First-principles data

* ZnMg5S6 (space group C2/m), uniaxial strain ε = -2% along [100]: WC average volume per atom 17.3 A^3/atom
* ordered W0.875Mo0.125 (space group P-4m2), uniaxial strain ε = +0.8% along [001]: PET-OMAD-S (machine-learned potential) average volume per atom 16.0 A^3/atom
* GaS, 2D slab: PET-OMAD-S (machine-learned potential) lowest optical phonon frequency at Γ (imaginary shown as negative) 66.19 cm^-1
* AlLiO2 (space group R3m), external pressure of 4.5 GPa: DFT (PBE) (remark: doubtful) reciprocal of the direction-averaged inverse hole effective mass 1.114 m₀
* Au3PS3 (space group R3c): DFT (PBEsol) average volume per atom 20.5 A^3/atom
* ordered AlP0.5As0.5 (space group R3m), +1.5% biaxial strain parallel to (0001): GFN1-xTB (tight binding) average volume per atom 21.9 A^3/atom
* rock-salt BaS (space group Fm-3m), +2% uniaxial strain along [110]: PW91 strain energy E_s 2.223 meV/atom, σ_uniaxial (tensile > 0) 1.091 GPa
* cubic double perovskite InCs2SbBr6, -1% biaxial strain parallel to (111): DFT (PBE) average volume per atom 41.2 A^3/atom
* Ga4TeSe3 (space group P-3m1), P-3m1 order with 0% unlike pairs: PET-MAD-S 1.6 (machine-learned potential) (remark: doubtful: it includes the strain energy of another functional's geometry) ΔE relative to the P3m1 configuration 1.892 meV/atom
* CuCo (space group P-6m2), uniaxial strain ε = +1% along [11-20]: WC net magnetic moment μ 0.77 μB/atom
* Li2BiNbO6 (space group R3): r2SCAN meta-GGA electron band mass 0.71 m₀
* ordered WSe1.5S0.5, 2D slab, ε = +3% along the shortest lattice translation, zero transverse strain: DFT (PBE) reciprocal of the direction-averaged inverse hole effective mass 0.415 m₀, strain energy E_s 9.948 meV/atom, uniaxial stress as force per unit width (positive for tension) 3.336 N/m
* Cu5CdO6 (space group P3m1), fixed MgCu5O6 cell: DFT (PBE) (remark: doubtful) largest atomic spin magnetic moment 0.281 μ_B
* ZrCu (space group Cm), uniaxial strain ε = +0.8% along [100]: MACE-MPA-0 (machine-learned potential) strain energy E_s 0.172 meV/atom, σ_uniaxial (tensile > 0) 0.376 GPa
* Cr4MgTe8 (space group R-3m): MACE-MPA-0 (machine-learned potential) arithmetic mean of the Voigt and Reuss shear moduli 14.54 GPa, Hill-averaged Young's modulus 37.91 GPa, Hill-averaged Poisson ratio 0.304, longitudinal wave velocity of the polycrystalline aggregate 2.976 km s⁻¹, polycrystalline shear wave velocity 1.580 km s⁻¹, Debye temperature Θ_D from the average sound velocity 174.2 K
* GeSi3 (space group P3m1): DFT-LDA lowest optical phonon frequency at Γ (imaginary shown as negative) 80.48 cm^-1
* FeNi (space group P4/nmm), Cmme symmetry before relaxation: DFT-LDA electronic DOS in a window of about ±0.2 eV centered on the Fermi energy 0.960 states/eV per atom, average band velocity magnitude at E_F 2.977 10⁵ m/s, spin polarization ratio near the Fermi energy -28.72 %, largest atomic spin magnetic moment 2.415 μ_B; vs experiment: Fe0.5Ni0.5 (alloy, Fm-3m): ordered moment = 2.54 μB (single crystal, for Fe, 300 K, disordered, neutron scattering)
* Hf2TiKO6 (space group Fm-3m): r2SCAN meta-GGA electronic DOS in a window of about ±0.2 eV centered on the Fermi energy 0.282 states/eV per atom, spin polarization ratio near the Fermi energy 92.36 %, largest atomic spin magnetic moment 1.445 μ_B
* ordered BeI1.25Br0.75 (space group P1), biaxially strained by -1.5% in the (001) plane, cell otherwise fixed: r2SCAN+D3(BJ) calculated E_g 4.70 eV
* ordered CrSe0.5Te0.5 (space group P-3m1): DFT (PBE) (remark: doubtful) formation enthalpy -0.13 eV/atom
* PbCu2NP (space group P4/mmm), external pressure of 6 GPa: DFT (PBE) electronic DOS in a window of about ±0.2 eV centered on the Fermi energy 0.566 states/eV per atom
* GaSe, 2D slab: HSE06@PBE conduction band minimum below the vacuum level 3.24 eV
* rutile (TiO2): GW (G0W0@PBE) calculated E_g 3.15 eV; vs experiment: band gap = 3.0 eV (rutile, direct)
* AlBiLa2O6 (space group P4/mmm): MACE-MPA-0 (machine-learned potential) (remark: without LO-TO splitting) highest optical phonon frequency at Γ 761 cm^-1